First-principles data

CdHgGeSiP4 (I-4) / r2SCAN / formation energy -0.1 eV per atom
MnFeAl2 (110) (Fm-3m, No. 225), 4.1 Å thick / HSE06 / calculated energy gap 0.0 eV
ScZrPd4Ga2 (P-6m2, No. 187), Sc(Zr) (q = 0) defect, vs. pure elements, 32 atoms/cell / HSE06 (remark: doubtful: it includes the strain energy of another functional's geometry) / formation energy -0.4 eV
Cs5H4Br (010) (C2/m, No. 12), 9.1 Å thick / PBEsol / calculated smallest direct gap 2.420 eV
MgTi4N5 (Immm), (001) surface, 14.9 Å film / r2SCAN / calculated energy gap 0.0 eV
Pt7Ni2, (11-20) slab, parent-cubic {211} orientation, thickness of about 7 Å, with replacement of the outermost platinum by palladium / PBEsol / density of states within about 0.2 eV of the Fermi energy 1.830 states/eV per atom / spin polarization near the Fermi level -33.20 % / highest spin moment of any atom 0.875 μ_B
SrCu2Se2 (10-11) (P-3m1, No. 164), 9.5 Å thick / HSE06 / calculated energy gap 1.9 eV
La2Y4Sn3O2 (101) (I4/mmm, No. 139), 9.1 Å thick / HISS / density of states within about 0.2 eV of the Fermi energy 0.473 states/eV per atom